DFT results

tetragonal GaAlBi$_{2}$ (P$\bar{4}$m2) ([001] axis strained uniaxially by -2%) was studied in PET-OMat-S+D3(BJ) (machine-learned potential) (remark: without LO-TO splitting), where its ω$_{max}$(Γ) equals 297 cm-1. orthorhombic In$_{3}$BP$_{2}$As$_{2}$ (Pmm2) was studied in PET-OMAD-S (machine-learned potential) (remark: without LO-TO splitting), where its ω$_{max}$(Γ) equals 575 cm-1. Within PET-OMat-S+D3(BJ) (machine-learned potential), rhombohedral Li$_{2}$ZrSO$_{6}$ (R3) (remark: without LO-TO splitting) is found to have an ω$_{max}$(Γ) of 850 cm-1. Within PBE+D3(BJ), rhombohedral BaPbO$_{2}$ (R$\bar{3}$m) (remark: without LO-TO splitting) is found to have an ω$_{max}$(Γ) of 492 cm-1.